{"formula": "reduced-density amorphous InGaZnO4 (ρ = 4.75 g cm⁻³)", "case": "O atom (bonded to 1 In and 3 Ga at 1.90 to 2.42 Å), defect-free, quenched sample 7", "xc": "r²SCAN", "remark": "such values missed their lab check; a learned potential made the glass", "oxygen-17 quadrupolar coupling C_Q [MHz]": 3.35, "asymmetry η_Q of the quadrupole coupling tensor": 0.32}